Calculated properties

| crystal | space group | case | method | net spin moment of the cell [μB] | largest spin moment on one atom [μB] |
|---|---|---|---|---|---|
| Rb2PoBr6 | I4/m | bromine-site selenium (3-fold site), substitution level 1/24 | r2SCAN+D3(BJ)-ATM | 1 | 0.662 |